First-principles data

hexagonal Mg7Zn (No. 187), under uniaxial strain of +0.5% in the [1-100] direction by rVV10 (remark: doubtful) -> D(E) averaged from about 0.2 eV below to about 0.2 eV above E_F 0.338 states/eV per atom
tetragonal Mn5Ni (No. 123) by PBEsol (remark: doubtful) -> unit-cell edge length a 2.446 Å, c 10.47 Å, theoretical density 8.834 g cm⁻³, mean nearest-neighbour (NN) spacing 2.442 Å
triclinic BaIn (No. 2) by PBEsol -> incompressibility 21 GPa
Ba6Zn2HgIn3 (Immm), +2.25% shear strain between [010] and [100] by rev-vdW-DF2 -> D(E) averaged from about 0.4 eV below to about 0.4 eV above E_F 0.759 states/eV per atom